crystal & space group & system & theory & result \\
\hline
NiTi$_{2}$P & P2$_{1}$/m, #11 & (001) facet, 12.9 Å film & r2SCAN & D(E) averaged from about 0.2 eV below to about 0.2 eV above E$_{F}$ 0.979 states/eV per atom \\
GaCo$_{3}$Mg$_{2}$ & - & (10-10)-cut slab, about 8 Å thick (on the ordered crystal's own axes), with Ru for the outermost Co & r2SCAN & D(E) averaged from about 0.2 eV below to about 0.2 eV above E$_{F}$ 0.481 states/eV per atom; spin polarization ratio near the Fermi energy -9.75 %; largest local magnetic moment (spin contribution) 1.683 μ_B \\
Hf4Sb2AsP & P-3m1 & (11-20) surface, 3.8 Å film & HSE06 & D(E) averaged from about 0.2 eV below to about 0.2 eV above E$_{F}$ 0.390 states/eV per atom \\
BiPd$_{2}$ & P-62m, #189 & (10-10) facet, 6.7 Å film & r2SCAN & D(E) averaged from about 0.2 eV below to about 0.2 eV above E$_{F}$ 0.530 states/eV per atom \\